Computed values

shorted capacitor of wurtzite Al0.67Sc0.33N (0001) on Ti-ended TiN(111) and under W(110), 8 cation planes thick, ordered alloy with zigzag chains of the rarer cation, rock-salt TiN and bcc W strained to fit the film, abrupt single-domain model, polarized away from the top interface, planes counted from the interface that the polarization points away from by r2SCAN+rVV10 (remark: not checked against measurements; the bottom electrode is strained by up to 5.6%) -> out-of-plane polar cation–anion displacement δ_z in cation plane 7 0.52 Å, out-of-plane polar cation–anion displacement δ_z in cation plane 8 0.56 Å
(001)-oriented tetragonal P4mm PbTiO₃ sandwiched between SrO-terminated SrRuO₃(001) (bottom) and Au(001) (top), with the electrodes shorted, 17 cation planes ending in TiO₂, cubic perovskite SrRuO₃ and fcc Au electrodes coherently matched to the film, abrupt single-domain model, P pointing from the top interface toward the bottom, plane 1 next to the top interface by r2SCAN+rVV10 (remark: not checked against measurements; the top electrode is strained by up to 5.7%) -> out-of-plane polar cation–anion displacement δ_z in cation plane 7 0.23 Å, out-of-plane polar cation–anion displacement δ_z in cation plane 8 0.28 Å, out-of-plane polar cation–anion displacement δ_z in cation plane 9 0.23 Å, out-of-plane polar cation–anion displacement δ_z in cation plane 10 0.28 Å, out-of-plane polar cation–anion displacement δ_z in cation plane 11 0.23 Å, out-of-plane polar cation–anion displacement δ_z in cation plane 12 0.28 Å
MFM capacitor of wurtzite-structure Al₀.₆₇Sc₀.₃₃N (0001) on Pt(111) and under W(110), with the electrodes shorted, 8 cation planes thick, ordered alloy with zigzag chains of the rarer cation, fcc Pt and bcc W strained to fit the film, abrupt single-domain model, polarized away from the top interface, planes counted from the interface that the polarization points away from by r2SCAN+rVV10 (remark: not checked against measurements; an electrode reconstructed) -> out-of-plane polar cation–anion displacement δ_z in cation plane 7 0.54 Å, out-of-plane polar cation–anion displacement δ_z in cation plane 8 0.59 Å
wurtzite-phase Al₀.₆₇Sc₀.₃₃N(0001) layer between two molybdenum (110) contacts held at the same potential, 8 cation planes thick, ordered alloy with zigzag chains of the rarer cation, bcc Mo strained to fit the film, abrupt single-domain model, polarized from bottom to top, with one N vacancy in the layer of cation plane 7 from the bottom, one per 83 Å², neutral cell, planes counted from the interface that the polarization points away from by r2SCAN+rVV10 (remark: not checked against measurements) -> out-of-plane polar cation–anion displacement δ_z in cation plane 7 0.53 Å, out-of-plane polar cation–anion displacement δ_z in cation plane 8 0.60 Å
shorted thin-film capacitor of wurtzite-structured Al₀.₆₇Sc₀.₃₃N(0001) with Ti-terminated TiN(111) as top and bottom electrodes, 8 cation planes thick, ordered alloy with zigzag chains of the rarer cation, rock-salt TiN strained to fit the film, abrupt single-domain model, polarized from bottom to top, with one added N atom in the layer of cation plane 6 from the bottom, one per 55 Å², neutral cell, planes counted from the interface that the polarization points away from by r2SCAN+rVV10 (remark: not checked against measurements; the electrode is strained by up to 5.6%) -> out-of-plane polar cation–anion displacement δ_z in cation plane 7 0.44 Å, out-of-plane polar cation–anion displacement δ_z in cation plane 8 0.49 Å
tetragonal BaTiO₃(001) thin film (space group P4mm) with platinum (001) top and bottom electrodes shorted together, 17 cation monolayers, BaO terminal planes, fcc Pt electrodes at the film's in-plane lattice, atomically sharp monodomain model, top-interface terminating cations all swapped for Sr, P↑ (toward the top interface), planes indexed from the bottom by r2SCAN+rVV10 (remark: not checked against measurements) -> out-of-plane polar cation–anion displacement δ_z in cation plane 7 0.12 Å, out-of-plane polar cation–anion displacement δ_z in cation plane 8 0.14 Å, out-of-plane polar cation–anion displacement δ_z in cation plane 9 0.12 Å, out-of-plane polar cation–anion displacement δ_z in cation plane 10 0.14 Å, out-of-plane polar cation–anion displacement δ_z in cation plane 11 0.12 Å, out-of-plane polar cation–anion displacement δ_z in cation plane 12 0.14 Å
shorted thin-film capacitor of wurtzite-structured Al₀.₈₆B₀.₁₄N(0001) with Si-terminated CoSi₂(111) as top and bottom electrodes, 8 cation planes thick, ordered alloy with zigzag chains of the rarer cation, fluorite-type CoSi2 strained to fit the film, abrupt single-domain model, planes counted from the interface that the polarization points away from by r2SCAN+rVV10 (remark: not checked against measurements; the electrode is strained by up to 7.1%; an electrode reconstructed) -> out-of-plane polar cation–anion displacement δ_z in cation plane 7 0.57 Å, out-of-plane polar cation–anion displacement δ_z in cation plane 8 0.58 Å
a shorted capacitor of wurtzite Al0.67Sc0.33N (0001) between W(110) electrodes, 8 cation planes thick, ordered alloy with zigzag chains of the rarer cation, bcc W strained to fit the film, abrupt single-domain model, polarized from bottom to top, with one N moved from the film's outermost layer into the electrode at the top interface, one per 83 Å², neutral cell, planes counted from the interface that the polarization points away from by r2SCAN+rVV10 (remark: not checked against measurements) -> out-of-plane polar cation–anion displacement δ_z in cation plane 7 0.51 Å, out-of-plane polar cation–anion displacement δ_z in cation plane 8 0.61 Å
a shorted capacitor of wurtzite Al0.67Sc0.33N (0001) on Pt(111) and under W-ended WN(0001), 8 cation planes thick, ordered alloy with zigzag chains of the rarer cation, fcc Pt and NiAs-type WN strained to fit the film, abrupt single-domain model, polarized away from the top interface, planes counted from the interface that the polarization points away from by r2SCAN+rVV10 (remark: not checked against measurements) -> out-of-plane polar cation–anion displacement δ_z in cation plane 7 0.55 Å, out-of-plane polar cation–anion displacement δ_z in cation plane 8 0.60 Å